Simulation summary

Pd4Cu5Au2 (space group C2/m) by r2SCAN meta-GGA -> average Bader charge of Pd -0.18 e, average Bader charge of Cu 0.29 e, average Bader charge of Au -0.37 e
V3SeI3Br4 (space group P1) by r2SCAN+U+rVV10 -> average Bader charge of V 1.49 e, average Bader charge of Se -0.83 e, average Bader charge of I -0.43 e, average Bader charge of Br -0.59 e
ScNbAl2 (space group P4/mmm) by r2SCAN meta-GGA -> average Bader charge of Sc 1.32 e, average Bader charge of Nb -0.27 e, average Bader charge of Al -0.53 e
Bi2ScO4F (space group P4/mmm) by r2SCAN meta-GGA -> average Bader charge of Bi 1.92 e, average Bader charge of Sc 2.17 e, average Bader charge of O -1.29 e, average Bader charge of F -0.85 e
LaPtGe3 (space group P2/m) by r2SCAN meta-GGA -> average Bader charge of La 1.56 e, average Bader charge of Pt -1.21 e, average Bader charge of Ge -0.12 e
KDyO2 (space group R-3m) by r2SCAN meta-GGA -> average Bader charge of K 0.81 e, average Bader charge of Dy 2.11 e, average Bader charge of O -1.46 e
ordered PdSn0.25Si0.75 (space group Pm) by r2SCAN meta-GGA -> average Bader charge of Pd -0.60 e, average Bader charge of Sn 0.66 e, average Bader charge of Si 0.58 e
Hf4GaC2Te (space group P-6m2) by r2SCAN meta-GGA -> average Bader charge of Hf 1.70 e, average Bader charge of Ga -1.11 e, average Bader charge of C -2.28 e, average Bader charge of Te -1.15 e
La2Mn3FeSi4 (space group P-4m2) by r2SCAN meta-GGA -> average Bader charge of La 1.47 e, average Bader charge of Mn 0.38 e, average Bader charge of Fe -0.21 e, average Bader charge of Si -0.97 e
La2Rh2Sb (space group Immm) by r2SCAN meta-GGA -> average Bader charge of La 1.41 e, average Bader charge of Rh -1.06 e, average Bader charge of Sb -0.70 e
Mg2Pt9Sn (space group P4/mmm) by r2SCAN meta-GGA -> average Bader charge of Mg 1.66 e, average Bader charge of Pt -0.51 e, average Bader charge of Sn 1.23 e
RbOs2O6 beta-pyrochlore by r2SCAN meta-GGA -> average Bader charge of Rb 0.92 e, average Bader charge of Os 2.52 e, average Bader charge of O -0.99 e
Ta2Fe (space group P-3m1) by r2SCAN meta-GGA -> average Bader charge of Ta 0.34 e, average Bader charge of Fe -0.67 e
Pd3PtAg3 (space group R-3) by r2SCAN meta-GGA -> average Bader charge of Pd -0.04 e, average Bader charge of Pt -0.33 e, average Bader charge of Ag 0.15 e
C15H13BrO5S (space group P-1) by r2SCAN+rVV10 -> average Bader charge of C 0.15 e, average Bader charge of H 0.07 e, average Bader charge of O -1.26 e, average Bader charge of S 3.16 e, average Bader charge of Br -0.06 e
Sc2Se3 (space group P-31c) by r2SCAN meta-GGA -> average Bader charge of Sc 1.81 e, average Bader charge of Se -1.21 e